rhombohedral Zn2Cd3O5 (space group R-3m), neutral V_O (site 2 of 3), 30-atom simulation cell / r²SCAN / electronic density of states near the Fermi level (within about 0.4 eV): 0.044 states/eV per atom
monoclinic ZrHfS2Te2 (space group Pm), neutral V_S (next to 2 Hf and 1 Zr), 24-atom simulation cell / r2SCAN+D3(BJ) / electronic density of states near the Fermi level (within about 0.4 eV): 0.419 states/eV per atom
cubic Al3Co (space group Pm-3m), Si_Al, on 1 of 24 sublattice sites / revPBE / electronic density of states near the Fermi level (within about 0.4 eV): 0.407 states/eV per atom
NbWMo2Se8 (space group Pmm2), Sb substituting for Se (site 1 of 4), 1 in 16 / optB86b-vdW / electronic density of states near the Fermi level (within about 0.4 eV): 0.300 states/eV per atom